DFT results

orthorhombic Au2TiSe3 [Imm2, No. 44] / PBE0+SOC / computed lowest direct bandgap: 1.649 eV
tetragonal B2CO [I-42d, No. 122], pressure: 5 GPa / optB88-vdW / computed lowest direct bandgap: 3.969 eV